Calculated properties

Task: estimate the r2SCAN+rVV10 result for SiH2(NHtBu)2 adsorbed on chlorinated rutile TiO2(110), with 2.6 terminal Cl and 2.6 bridging Cl per nm² (non-dissociative adsorption, θ = 0.44 nm⁻²) (remark: at best metastable, as a reacted form is lower in r2SCAN+rVV10; a bond of the surface opens).
Answer: shortest adsorbate–surface H–Ti distance 2.04 Å, largest adsorption-induced change in Si-H bond length 0.054 Å, largest adsorption-induced change in Si-N bond length -0.032 Å and largest adsorption-induced change in C-N bond length 0.010 Å